Calculated properties

According to r2SCAN+rVV10, KTlS4 (space group P1) has an effective mass m_n* for electrons 17° away from the a axis of 0.21 m_e, an electron effective mass m* along a direction tilted 15° from the reciprocal axis b* of 0.29 m_e and an electron effective mass along a direction 17° from [10−1] of 0.43 m_e.

At the r2SCAN level, Pt8Cu2Al (space group C2/m) shows a volume-normalized absorption cross section of a small nanosphere in water (400–700 nm) of 13 μm²/μm³ and a volume-normalized absorption cross section of a small nanosphere in water (700–1350 nm) of 2.8 μm²/μm³.

At the r2SCAN level, Rb3Ru2O6 (space group R3) shows an electron m* (∥ c) of 23 m_e.

According to r2SCAN+rVV10, Ca4SbS2 (space group Cmcm) has a separation of the two highest valence bands in the VBM spin channel of 0.00 eV.

At the r2SCAN level, Li2YIn (space group Fm-3m) shows a DOS at E_F of 0.22 per eV per atom.

At the r2SCAN+U level, HgV4O10 (space group C2/m) shows a total spin mag. moment incl. SO coupling of 1.00 μB per formula unit.

According to r2SCAN, PdPtAu6 (space group P4/mmm) has an ε′(633 nm) of -7.1 and an imaginary part of the dielectric function at 633 nm of 14.

At the r2SCAN level, KNaNbOF5 (space group Pna2_1) shows an electron density-of-states effective mass of 48 m_e, an effective conduction band density of states (300 K) of 8.4e+21 per cm³, a spacing of the two lowest CBs of 0.00 eV, a m_dh* of 38 m_e, a valence band effective density of states N_v at room temperature of 6e+21 per cm³ and an energy separation between the two highest valence bands of 0.00 eV.